Calculated properties

TASK on r²SCAN+rVV10 geometries gives 2H-MoS2 (P63/mmc) with Sb on 2.08% of the S sites (7.7×10²⁰ cm⁻³) (bulk layered crystal, periodic array of neutral dopants, at the undoped r2SCAN+rVV10 lattice, no spin-orbit coupling) (remark: not checked against measurements) a distance of E$_F$ below the VB edge of 0.358 eV and a conduction band minimum relative to the Fermi level of 1.491 eV.
r²SCAN+rVV10//rev-vdW-DF2 predicts that the reaction IrO(Cp)* → Ir(Cp)* + O* on Ir(100) (remark: this method puts whole depositions too far uphill; an adsorbate's ring lies on the surface, and has nearly left its metal) has an energy of reaction with all species adsorbed separately of -0.39 eV.
r2SCAN predicts that interfacial diffusion of C at the Cu(111)/α-Al$_2$O$_3$(0001) coincidence interface with Al termination (lattices matched 13:4 by surface cells, in-plane rotation 13.9°, Al$_2$O$_3$ lattice strained to fit by -4.2% and -4.2%) (remark: this method missed its lab check; an idealized interface; the cell's two interfaces act on each other across the thin layer) has an E$_a$ along [$\bar{1}$01], with any defect formation energy included of 0.77 eV and an E$_a$ along [1$\bar{2}$1], with any defect formation energy included of 0.77 eV.
PBEsol ΔSCF on r²SCAN+rVV10 geometries predicts that an N atom (in C4H11NSi; bonded to 2 C and Si, and to Mo of the surface) of reacted SiH3(NEt2) (split into C4H11NSi (on Mo) and 2 × H (on Mo)) on clean Mo(110) surface (adsorbed at a surface density of 0.89 × 10¹⁴ per cm²) (remark: its lab check passed, but had no case like this; other products may be lower) has a N 1s binding energy (referenced to the Fermi level, calibrated to one measured line) of 399.18 eV.
HSE06 on r²SCAN geometries predicts that the F-43m InSb host with beryllium incorporated at 3.12% of the indium lattice positions (4.5×10²⁰ cm⁻³) (periodically arranged neutral impurities, cell dimensions from r2SCAN+rVV10 for the undoped crystal, no spin-orbit interaction) (remark: not checked against measurements) has a distance of the Fermi level below the top of the valence band when as many holes are added to the undoped host's rigid bands of 0.203 eV and a rigid-band density of states at the Fermi level of the undoped host at the same hole concentration of 3.5e+21 per eV per cm³.
PBEsol with spin–orbit coupling + Landauer transport predicts that the WC (41$\bar{5}$2) twin (remark: the same calculation in r2SCAN missed its lab check on pure metals' clean boundaries) has a RA of 7.58 fΩ m², an electron reflection coefficient R (mean) of 67.7 % and a Landauer–Büttiker conductance per unit area of 0.08934 ×10¹⁵ S/m².
r²SCAN ΔSCF on r²SCAN+rVV10 geometries predicts that a C atom (in C6H18N3Sn; bonded to 3 H and N; one of 6 alike) of the adsorbed product of the step N-H* + Sn(NMe2)4 → N-Sn(NMe2)3* + HNMe2 on (101)-oriented α-cristobalite SiO$_2$ with 4.9 × 10¹⁴ surface NH$_2$ groups/cm² (adsorbed at a surface density of 0.61 × 10¹⁴ per cm²) (remark: not checked against measurements; one of several forms of this termination; the surface is metastable, as it has a lower form; the product may have lower forms) has a XPS chemical shift of C 1s relative to carbon bonded to 3 H and N in gaseous tetrakis(dimethylamino)tin of -0.80 eV, an initial-state shift ΔE$_{init}$(C 1s) relative to C bonded to 3 H and N in a free Sn(NMe2)4 molecule of -0.33 eV and a ΔBE_FS(C 1s) vs. C bonded to 3 H and N in gas-phase Sn(N(CH3)2)4 of -0.47 eV.
PBEsol on HSE06 geometries predicts that W incorporated on the Hf sublattice paired with Ga incorporated on the Hf sublattice in ordered Hf$_{0.5}$Zr$_{0.5}$O$_2$ [No. 7] (polar orthorhombic phase, Hf and Zr in alternate (001) planes, charge 0, spin 1/2, about C1 symmetry, nucleus: Zr with 7 O at 2.02 to 2.32 Å, 3.46 Å from the atom with the most spin) has a Voronoi atomic spin population ρ of 0.007 electrons.
LAK ΔSCF on r²SCAN geometries gives an O atom (of a hydroxyl; neighbours Ga at 1.94 Å (which has 5 O), In at 2.31 Å (4 O), In at 2.52 Å (6 O); H at 0.992 Å; 0.99 Å from the defect) at interstitial H (charge -1; as a hydroxyl; nearest metals Ga at 2.5 Å, In at 2.7 Å, In at 2.9 Å, In at 2.9 Å and In at 2.9 Å) in non-crystalline In–Ga–Zn oxide with [In]:[Ga]:[Zn] = 10:1:1 (remark: a learned potential made the glass; metals trap two of the electrons, and in HSE06 such forms are almost never as stable as charge +1; without the cell's charged background, about 0.2 eV higher per unit of positive charge) an E$_B$(O 1s) − ⟨E$_B$(O 1s, defect-free film)⟩ of 0.75 eV.
RPBE-D3//r²SCAN+rVV10 gives freestanding monolayer h-BN with adsorbed ClF$_3$ (0.74 intact molecules per nm²) (remark: not checked against measurements) an electronic adsorption energy ΔE$_{ads}$, exothermic negative of -0.34 eV.
LAK on r²SCAN geometries predicts that GaSb (F-43m) with Ge on 3.12% of the Sb sites (5.5×10²⁰ cm⁻³) (periodic array of neutral dopants, at the undoped r2SCAN+rVV10 lattice, no spin-orbit coupling) (remark: the same calculation in HSE06 missed its lab check) has a calculated band gap change of the undoped host at the same hole concentration in a jellium background of -0.005 eV, an upward shift of the absorption onset energy (pristine host, same hole density, uniform neutralising background) of 0.466 eV, a conductivity effective mass of the undoped host with an equal hole concentration in jellium of 0.326 mₑ and an unscreened plasma energy of the pristine host with as many holes and a uniform compensating background charge of 1.52 eV.
PBEsol gives the [0001] step on the (10$\bar{1}$0) surface of cobalt [No. 194] ((6$\bar{1}$$\bar{5}$0) vicinal slab, no reconstruction, step height 1 layer, terrace width 13.5 Å, short first interlayer spacing on the terrace, second-lowest-energy step-edge termination (PBEsol), minimum coordination number 5 at Co, evaluated at the Co site of coordination number 5 within 2.92 Å) an outward relaxation perpendicular to the vicinal surface relative to the bulk-terminated position of -0.20 angstrom, an average bond length change relative to bulk of -4.0 %, a centre of the occupied d band (ε$_d$ − E$_F$) of -1.98 eV and an atomic magnetic moment of 1.90 Bohr magnetons.
PBEsol gives Pca2₁ HfO$_2$ with La on 3.12% and V on 3.12% of the cation sites (at zero stress, single quasirandom Hf$_{30}$LaVO$_{64}$ supercell without domain walls, tensor axes: 1 long axis, 3 along P (P = 0 in fluorite)) (remark: not checked against measurements) a C44 of 82 GPa, a C55 of 75 GPa and a C66 of 114 GPa.
r2SCAN predicts that Ti incorporated on the Ga sublattice in ordered Ga$_{0.75}$Al$_{0.25}$P [No. 215] (alloy with ordered site occupancies) (remark: the spin is unsure) has a number of unpaired electrons in the +1 charge state of 0.0, a number of unpaired electrons in the 0 charge state of 1, a number of unpaired electrons in the -1 charge state of 2, a Ti site-projected magnetic moment inside the PAW augmentation sphere, defect charge 0 of 0.82 Bohr magnetons and a Ti site-projected magnetic moment inside the PAW augmentation sphere, defect charge -1 of 1.38 Bohr magnetons.
r²SCAN-D4/SMD//B3LYP-D4 predicts that the aqueous cleavage of the Si-O bond of SiH(GeH3)2-OH (a cluster model of SiGe) by H3PO4 (3 further explicit waters, etchant at 1 mol/L, direct path with no adduct) (remark: this method missed its lab check) has a G(reactant complex) − G(separated reactants) at 25 °C of 11.9 kJ/mol, a relative free energy of the transition state with respect to the separated reactants, one Si-O bond forms, another Si-O bond breaks and H transfers, 25 °C of 56.3 kJ/mol and a Gibbs free energy change from the separated reactants to the product complex at 25 °C of 2.1 kJ/mol.
LAK on r²SCAN geometries predicts that GaN:As (P6₃mc) with [As] = 6.1×10²⁰ cm⁻³ (1.39% of N sites) (neutral dopants in a periodic supercell, undoped r2SCAN lattice parameters, without SOC) (remark: not checked against measurements) has a ΔE on doping of the lowest split VBM level of -0.115 eV, a lowest-sublevel spectral weight of the split valence band edge E$_v$ of 53 %, a shift of the second-lowest VBM sublevel (doped − undoped) of 0.279 eV and a Bloch spectral weight of the second level of the split VBM in order of increasing energy of 40 %.
r²SCAN+rVV10//rev-vdW-DF2 predicts that CH$_3$O on the Ru(0001) surface at a cod precoverage of 1.3 molecules nm⁻² (1.59 nm² cell, cod: 1,5-cyclooctadiene) (remark: the same calculation in rev-vdW-DF2 missed its lab check on clean surfaces; the clean surface's cell may differ in width) has an E$_{ads}$ − E$_{ads}$(clean surface), positive if weaker of 0.14 eV.
PBEsol on HSE06 geometries predicts that In incorporated on the Ga sublattice paired with Ca incorporated on the Ga sublattice in wurtzite gallium nitride (charge +1, spin 1, about Cs symmetry, nucleus: In with 4 N at 2.08 to 2.12 Å, part of the defect, 4.83 Å from the atom with the most spin) (remark: the isotropic part lacks core polarization) has a ¹¹⁵In isotropic hyperfine constant of -13.8 MHz and an axial hyperfine parameter b for indium-115 (with A∥ = a + 2b) of 1.22 MHz.
PBEsol gives the band of the Mo-O stretch of O bonded to Mo (the higher in wavenumber of 2 such; one mode per cell) at the reacting site after the step S-H* + MoO2Cl2 → S-MoO2Cl* + HCl on H$_2$S/zb-ZnS(110) (one molecule per top-layer Zn, 1/3 dissociated into SH and H) (simulation cell of 1.2 nm²) (remark: not checked against measurements; the product may have lower forms; rough, from few k-points) an integrated IR absorption intensity per cell, summed over both in-plane polarisations of 54 km/mol.
rev-vdW-DF2 predicts that the band of the symmetric C-H stretch of CH3 bonded to C (2 modes per cell) at the reacting site after the step Ru(dmbd)(CO)3 → Ru(dmbd)(CO)2* + CO (dmbd = 2,3-dimethylbutadiene) on β-Si$_3$N$_4$(0001) with 6.0 NH$_2$/nm² and 6.0 NH/nm² (simulation cell of 1.5 nm²) (remark: the product may have lower forms) has a mean bond length ⟨r⟩ of the stretching bonds of 1.105 angstrom.
rev-vdW-DF2 predicts that AlH(CH$_3$)$_2$ adsorbed on the (100) facet of NiAl with Al as the terminating layer (remark: this method missed its lab check on binding energies; some starts fell apart, so it may be short-lived) has a harmonic free energy of adsorption at 10 Pa and 200 °C of -0.82 eV, a harmonic free energy of adsorption at 10 Pa and 300 °C of -0.55 eV and a harmonic free energy of adsorption at 10 Pa and 400 °C of -0.28 eV.
DD-PBE0 on HSE06 geometries predicts that an O monovacancy paired with Nb incorporated on the Zr sublattice in m-zirconia (charge -1, spin 1, on the O site with 4 Zr at a mean 2.21 Å, about C1 symmetry, nucleus: Nb with 6 O at 2.12 to 2.27 Å, part of the defect and with the most spin) (remark: transition-metal guests' couplings missed their lab check; the orbital term is left out, and may be large) has a dipolar ⁹³Nb hyperfine coupling T (A∥ = A$_{iso}$ + 2T) of 23.7 MHz.
optB88-vdW//rev-vdW-DF2 gives SiCl$_3$CH$_3$ on Si/Ti-terminated Ti$_5$Si$_3$(0001) (remark: the same calculation in rev-vdW-DF2 missed its lab check on binding energies; the program warned about an electronic state) a harmonic free energy of adsorption at 10 Pa and 200 °C of 0.21 eV, a harmonic free energy of adsorption at 10 Pa and 300 °C of 0.46 eV and a harmonic free energy of adsorption at 10 Pa and 400 °C of 0.72 eV.
RPBE ΔSCF on r²SCAN+rVV10 geometries predicts that a surface Cu atom (bonded to 9 Cu, and to Al of the adsorbate; level with the adsorbate-free surface's top heavy atom) beside intact adsorbed AlH3(NMe3) on clean Cu(111) surface (adsorbed at a surface density of 1.14 × 10¹⁴ per cm²) (remark: its lab check passed, but had no case like this; at best metastable, as a reacted form is lower) has a Cu 2p3/2 binding energy (referenced to the Fermi level, calibrated to one measured line) of 932.72 eV and a copper 2p3/2 core-electron binding energy shift (ΔCEBE) from the same level in the substrate of -0.09 eV.